Simulation summary

K2PdBr4Cl2 [C2/m]
functional: r2SCAN+rVV10
number of electrons in occupied 3p states per K atom: 6.0
mean energy of the filled potassium 3p states measured from the valence band edge: -12.05 eV
number of electrons in occupied 4d states per Pd atom: 8.4
mean energy of the filled palladium 4d states measured from the valence band edge: -3.65 eV
number of electrons in occupied 4p states per Br atom: 5.4
mean energy of the filled bromine 4p states measured from the valence band edge: -1.59 eV